GaAs (110) (F-43m) on AgInO2 (01-12) (R-3m)
functional: r²SCAN+rVV10
work of separation: 0.841 J/m²
shortest distance across: 1.90 Å
interface dipole: 0.442 eV

Im-3m Na(100) on Pm-3m ZrRh3(100)
functional: r²SCAN+rVV10
work of separation: 1.51 J/m²
shortest distance across: 2.77 Å
contact potential: -2.12 eV

P6/mmm NbAu2(11-20) on P-42m AgIn5Se8(001)
functional: r²SCAN+rVV10
remark: this method failed a lab check: work of separation
work of separation: 1.48 J/m²

BiNbO4 (010) (Pnna) on Ta3N5 (110) (Cmcm)
functional: r²SCAN+rVV10
work of separation: 0.968 J/m²
shortest distance across: 1.93 Å
interface dipole: -1.97 eV